DFT results

L12 Ni3Al | rev-vdW-DF2 | enthalpy of formation: -0.44 eV/atom [measured: formation enthalpy = -153 kJ/mol (298 K, Knudsen effusion mass spectrometry)]
gas-phase reaction Mo(PhMe)2 → Mo(PhMe) + PhMe | ωB97M(2)//PBE0-D3(BJ) (remark: not checked against measurements) | reaction enthalpy Δ_rH at T = 298 K: 388.2 kJ mol⁻¹
VSi2 (P6222, #180), H interstitial | r2SCAN + defect scattering theory (remark: not checked against measurements; only the initial slope, as a whole at.% may add far less) | orientationally averaged specific residual resistivity (dilute limit): 5.18 μΩ cm per at.% | a-axis residual resistivity per atomic percent in the dilute limit: 6.83 μΩ cm per at.% | Δρ_0,c per at.% in the dilute limit: 1.90 μΩ cm per at.%
α-quartz SiO2 (P3221, #154), substitutional P on the O site, net spin 1 μB at charge +4 and 0 μB at charge +3, in a metastable form at charge +4 | DD-r2SCAN (remark: it has rearranged away from the named sites; one charge is never the lowest (negative U); an unsure charge correction; one vibration describes it poorly; such barriers missed their lab check, and real ones can be far lower) | classical thermal barrier for hole capture from the 1D configuration-coordinate model, starting charge state +3: 0.01 eV | ΔE_b for h⁺ capture (Marcus), initial charge state +3: 0.01 eV